Calculated properties

* CuTa4Te4 (space group Pbam): rev-vdW-DF2 formation energy from the elements -0.2 eV atom⁻¹
* Cu₄ZnAl (space group Amm2): r2SCAN formation energy from the elements -0.2 eV atom⁻¹